Calculated properties

Compound	Symmetry	System	Functional	Remark	Result
amorphous InGaZnO_x (In/Ga/Zn molar ratio 2/3/1)	-	Ga atom (neighbours O at 1.93, 2.01, 2.05, 2.09 and 2.28 Å; H at 1.54 Å; nearest metal Ga at 3.02 Å; 1.54 Å from the defect) at interstitial H (charge -1; as H on metal; nearest metals Ga at 1.5 Å, Ga at 2.5 Å, Ga at 2.7 Å, In at 2.9 Å and In at 3.2 Å)	HSE06 ΔSCF on r2SCAN geometries	not checked against measurements; a learned potential made the glass; usually not the lowest form at this charge; without the cell's charged background, about 0.2 eV higher per unit of positive charge	core-level Ga 2p binding-energy shift (relative to its element's mean in the defect-free film) -0.90 eV
low-density amorphous InGaZnO₄ (5.53 g/cm³)	-	Ga atom (with a share of the trapped electrons; neighbours O at 1.87, 1.87 and 2.04 Å; nearest metal Zn at 2.40 Å; 1.45 Å from the defect) at an O vacancy with one H 2.7 Å away (charge -1; as H on metal; the missing O was bonded to 1 Ga and 2 Zn; the metals nearest to the vacant site are Ga at 1.4 Å, Zn at 1.8 Å, Ga at 2.9 Å, Zn at 3.4 Å and Ga at 3.7 Å)	r2SCAN ΔSCF	not checked against measurements; a learned potential made the glass; metals trap two of the electrons, and in HSE06 such forms are almost never as stable as charge +1; without the cell's charged background, about 0.2 eV higher per unit of positive charge	core-level Ga 2p binding-energy shift (relative to its element's mean in the defect-free film) -0.80 eV
amorphous gallium-zinc oxide (1:2 Ga:Zn)	-	metal atom (of those within 4 Å) whose 1s level changes most at an O vacancy (charge +2)	LAK ΔSCF on r2SCAN geometries	not checked against measurements; a learned potential made the glass; without the cell's charged background, about 0.2 eV higher per unit of positive charge; some sites include a lasting rearrangement of the glass	core-level Ga 2p binding-energy shift (relative to its element's mean in the defect-free film, mean over 6 sites where that is Ga) 0.39 eV; core-level Ga 2p binding-energy shift (relative to its element's mean in the defect-free film, lowest of 6 sites where that is Ga) -0.33 eV; core-level Ga 2p binding-energy shift (relative to its element's mean in the defect-free film, highest of 6 sites where that is Ga) 0.90 eV; core-level Ga 2p binding-energy shift (relative to its element's mean in the defect-free film, mean over the 3 sites where it's bonded to 3 O) 0.74 eV; core-level Ga 2p binding-energy shift (relative to its element's mean in the defect-free film, mean over the 3 sites where it's bonded to 4 O) 0.04 eV
amorphous InGaZnO_x (In/Ga/Zn molar ratio 1/2/1)	-	Ga atom (neighbours O at 1.89, 1.90, 1.92, 1.93 and 1.94 Å; nearest metal Ga at 3.03 Å; 2.58 Å from the defect) at interstitial H (charge +1; as a hydroxyl; nearest metals Ga at 2.3 Å, Ga at 2.6 Å, In at 2.7 Å, Ga at 2.8 Å and In at 3.0 Å)	LAK ΔSCF on r2SCAN geometries	not checked against measurements; a learned potential made the glass; without the cell's charged background, about 0.2 eV higher per unit of positive charge	core-level Ga 2p binding-energy shift (relative to its element's mean in the defect-free film) 0.06 eV
beta-Ga₂O₃	C2/m	pair made of a substitutional Zr impurity at the Ga site and an O self-interstitial, charge +1, on the Ga site with 6 O at 1.94 to 2.07 Å and the O site with 3 Ga at 1.84 to 1.94 Å, atom: Ga with 5 O at 1.82 to 2.05 Å, 2.1 Å from the defect	PBEsol ΔSCF on r2SCAN geometries	such values missed their lab check, which had only other elements	core-level Ga 2p binding-energy shift (relative to the same site in the perfect crystal) 0.71 eV; core-level Ga 2p binding-energy shift (relative to the mean over Ga's sites in the perfect crystal) 0.78 eV
amorphous indium-gallium oxide (2:1 In:Ga)	-	Ga atom (neighbours O at 1.88, 1.90, 1.95 and 2.18 Å; H at 1.68 Å; nearest metal In at 3.14 Å; 1.68 Å from the defect) at interstitial H (charge -1; as H on metal; nearest metals Ga at 1.7 Å, In at 1.9 Å, Ga at 3.0 Å, In at 3.2 Å and In at 3.4 Å)	r2SCAN ΔSCF	not checked against measurements; a learned potential made the glass; the structure isn't a minimum in HSE06; usually not the lowest form at this charge; without the cell's charged background, about 0.2 eV higher per unit of positive charge	core-level Ga 2p binding-energy shift (relative to its element's mean in the defect-free film) -0.15 eV
amorphous InGaZnO_x (In/Ga/Zn molar ratio 1/4/1)	-	Ga atom (neighbours O at 1.89, 1.94, 2.04 and 2.06 Å; H at 1.59 Å; nearest metal Ga at 3.06 Å; 1.59 Å from the defect) at an O vacancy holding one H (charge +1; as H on metal; the missing O was bonded to 1 In and 2 Ga; nearest metals Ga at 2.0 Å, In at 2.1 Å, Ga at 2.2 Å, Ga at 3.1 Å and In at 3.6 Å)	HSE06 ΔSCF on r2SCAN geometries	not checked against measurements; a learned potential made the glass; without the cell's charged background, about 0.2 eV higher per unit of positive charge	core-level Ga 2p binding-energy shift (relative to its element's mean in the defect-free film) -0.52 eV
Si3N4 on the polar faces of Al0.25Ga0.75N	-	Ga atom (bonded to 3 N at 1.95 to 2.02 Å; 1.8 Å from the defect's centre; 4.0 Å into the Al0.25Ga0.75N from the interface at the N face (000-1) of Al0.25Ga0.75N) at an N vacancy (charge -1; 3.3 Å into the Al0.25Ga0.75N from the interface at the N face (000-1) of Al0.25Ga0.75N) in a stack	r2SCAN ΔSCF on HSE06 geometries	atoms' shifts narrowly missed their lab check; one small model of the interface	core-level Ga 2p binding-energy shift (relative to the same atom without the defect) -0.46 eV
GaN	-	pair made of a substitutional Ca impurity at the Ga site and a substitutional P impurity at the N site, charge +1, atom: Ga with 3 N at 1.86 to 2.09 Å and 1 P at 2.16 Å, 2.2 Å from the defect	r2SCAN ΔSCF	such values missed their lab check, which had only other elements	core-level Ga 2p binding-energy shift (relative to the perfect crystal) 0.94 eV; initial-state part of the Ga 2p shift (relative to the perfect crystal) 1.29 eV; final-state (screening) part of the Ga 2p shift (relative to the perfect crystal) -0.35 eV
amorphous indium-gallium oxide (1:5 In:Ga)	-	Ga atom (with a share of the trapped electrons; neighbours O at 1.88, 1.97 and 2.03 Å; nearest metal Ga at 2.52 Å; 1.51 Å from the defect) at an O vacancy with one H 2.2 Å away (charge -1; as H on metal; the missing O was bonded to 3 Ga; the metals nearest to the vacant site are Ga at 1.5 Å, Ga at 1.6 Å, Ga at 2.2 Å, In at 3.2 Å and Ga at 3.4 Å)	r2SCAN ΔSCF	not checked against measurements; a learned potential made the glass; metals trap two of the electrons, and in HSE06 such forms are almost never as stable as charge +1; without the cell's charged background, about 0.2 eV higher per unit of positive charge	core-level Ga 2p binding-energy shift (relative to its element's mean in the defect-free film) -0.37 eV
amorphous gallium-zinc oxide (1:1 Ga:Zn)	-	Ga atom (with a share of the trapped electrons; neighbours O at 1.89, 1.92 and 1.96 Å; nearest metal Ga at 2.63 Å; 1.49 Å from the defect) at an O vacancy (charge 0; the missing O was bonded to 2 Ga and 1 Zn; nearest metals Ga at 1.5 Å, Ga at 1.6 Å, Zn at 2.3 Å, Zn at 3.3 Å and Ga at 3.6 Å)	HSE06 ΔSCF on r2SCAN geometries	not checked against measurements; a learned potential made the glass	core-level Ga 2p binding-energy shift (relative to its element's mean in the defect-free film) -0.05 eV
amorphous Ga-Zn oxide (Ga:Zn = 5:1)	-	Ga atom (neighbours O at 1.83, 1.85 and 1.90 Å; H at 1.56 Å; nearest metal Ga at 2.94 Å; 1.56 Å from the defect) at an O vacancy holding one H (charge +1; as H on metal; the missing O was bonded to 2 Ga and 1 Zn; nearest metals Ga at 1.7 Å, Zn at 2.0 Å, Ga at 2.5 Å, Ga at 2.8 Å and Ga at 3.2 Å)	LAK ΔSCF on r2SCAN geometries	not checked against measurements; a learned potential made the glass; without the cell's charged background, about 0.2 eV higher per unit of positive charge	core-level Ga 2p binding-energy shift (relative to its element's mean in the defect-free film) -0.01 eV
amorphous indium-gallium oxide (1:2 In:Ga)	-	Ga atom (with a share of the trapped electrons; neighbours O at 1.88, 1.90 and 1.92 Å; nearest metal In at 2.60 Å; 2.47 Å from the defect) at interstitial H (charge -1; as a hydroxyl; nearest metals Ga at 2.5 Å, Ga at 2.6 Å, In at 2.8 Å, In at 3.0 Å and In at 3.1 Å)	HSE06 ΔSCF on r2SCAN geometries	not checked against measurements; a learned potential made the glass; metals trap two of the electrons, and in HSE06 such forms are almost never as stable as charge +1; includes a lasting rearrangement of the glass; without the cell's charged background, about 0.2 eV higher per unit of positive charge	core-level Ga 2p binding-energy shift (relative to its element's mean in the defect-free film) 0.01 eV
amorphous gallium-zinc oxide (2:1 Ga:Zn)	-	Ga atom (neighbours O at 1.80, 1.83 and 1.91 Å; H at 1.68 Å; nearest metal Ga at 2.71 Å; 1.68 Å from the defect) at an O vacancy holding one H (charge +1; as H on metal; the missing O was bonded to 3 Ga; nearest metals Ga at 1.6 Å, Ga at 2.2 Å, Ga at 2.7 Å, Zn at 3.2 Å and Ga at 3.5 Å)	HSE06 ΔSCF on r2SCAN geometries	not checked against measurements; a learned potential made the glass; without the cell's charged background, about 0.2 eV higher per unit of positive charge	core-level Ga 2p binding-energy shift (relative to its element's mean in the defect-free film) 0.38 eV
amorphous InGaZnO_x (In/Ga/Zn molar ratio 5/1/3)	-	Ga atom (neighbours O at 1.80, 1.85, 1.87 and 1.89 Å; nearest metal Ga at 3.25 Å; 2.45 Å from the defect) at interstitial H (charge +1; as a hydroxyl; nearest metals In at 2.5 Å, Ga at 2.5 Å, Zn at 2.9 Å, In at 2.9 Å and In at 3.1 Å)	HSE06 ΔSCF on r2SCAN geometries	not checked against measurements; a learned potential made the glass; includes a lasting rearrangement of the glass; without the cell's charged background, about 0.2 eV higher per unit of positive charge	core-level Ga 2p binding-energy shift (relative to its element's mean in the defect-free film) 0.32 eV
amorphous indium-gallium oxide (1:1 In:Ga)	-	Ga atom (with a share of the trapped electrons; neighbours O at 1.89, 1.89 and 1.96 Å; nearest metal Ga at 2.66 Å; 1.53 Å from the defect) at an O vacancy (charge 0; the missing O was bonded to 3 Ga; nearest metals Ga at 1.5 Å, Ga at 1.6 Å, Ga at 2.4 Å, In at 3.4 Å and Ga at 3.4 Å)	LAK ΔSCF on r2SCAN geometries	not checked against measurements; a learned potential made the glass	core-level Ga 2p binding-energy shift (relative to its element's mean in the defect-free film) -0.43 eV